First-principles data

Task: estimate the vdW-DF result for the (001) surface of Lu₂TiO₅ (space group Cmcm) (t_film = 15.4 Å).
Answer: ionization potential 4.4 eV